DFT results

Crystal, Space group, System, Functional, Remark, Result
SrScIn, P4/nmm, -, PBEsol, doubtful, 300 K lattice-scattering resistivity in the basal plane 90.00 μΩ cm; e-ph resistivity at 300 K (I ∥ c) 84.64 μΩ cm; λe-ph 0.220; average distance an electron travels between collisions at 300 K 8.379 nm
CaCuMgSi2, "I-4m2, #119", -, PET-MAD-S 1.6 (machine-learned potential), without LO-TO splitting, ω_max(Γ) 427 cm⁻¹
ZnIn2SnN4, I-4, -, PET-OMAD-S (machine-learned potential), -, bulk elastic modulus 136 GPa
ScRhNiHg, F-43m, -, PET-OMat-S (machine-learned potential), -, lowest ω_opt(Γ) (< 0 if imaginary) 128.2 cm⁻¹
TiS, "P-6m2, #187", -, r2SCAN+rVV10, -, DOS within ~0.2 eV of EF 0.161 states/eV per atom; mean magnitude of the group velocity on the Fermi surface 2.396 10⁵ m/s
Ba2NF, R-3m, at 2 GPa, r2SCAN, -, lowest ω_opt(Γ) (< 0 if imaginary) 66.20 cm⁻¹
Ca2CN2F2, P-3m1, -, PBEsol, -, volume 14.0 A^3/atom
TaNb2P3, "I4_1md, #109", -, r2SCAN, -, heat of formation -1.08 eV per atom
SnMgSe2, "P6_3mc, #186", +1.6% [1-100] uniaxial strain, BEEF-vdW, -, strain energy 0.747 meV/atom; longitudinal stress in uniaxial tension (+) or compression (−) 0.516 GPa
AlHfZn, "I4mm, #107", -, OFR2, -, heat of formation -0.23 eV per atom
HfNb3Se6, "R-3, #148", -, PBEsol, -, hole effective mass (harmonic mean over directions) 1.280 m_0; GH 38.99 GPa; VRH Young's modulus 94.92 GPa; C11 93.24 GPa; C12 24.84 GPa
Ga3B4P7, "I-4m2, #119", at 3 GPa, HSE06, -, cell parameter a 3.410 angstrom; unit-cell parameter c 35.30 angstrom; ρ 3.796 g/cm³; avg. NN distance rNN 2.071 angstrom; shortest bond length from P to its first coordination sphere 2.014 angstrom; largest P–ligand distance in the first coordination shell 2.275 angstrom
MgRuO4, "Pnc2, #30", +1.6% biaxial strain parallel to (001), SevenNet-0 (machine-learned potential), -, "strain energy 2.972 meV/atom; average in-plane normal stress (+ tensile, − compressive) 2.659 GPa"
WRu, "Pmma, #51", -, PBEsol, -, volume 14.5 A^3/atom
Ti6BP2, "P-62m, #189", -, MACE-MPA-0 (machine-learned potential), -, lowest ω_opt(Γ) (< 0 if imaginary) 160.1 cm⁻¹
La3Y3Zn3AlGa2, "Imm2, #44", -, PBEsol, -, longitudinal acoustic velocity (polycrystalline average) 4.188 km s⁻¹; isotropic aggregate VS 2.363 km s⁻¹; Debye temperature from elastic constants 271.5 K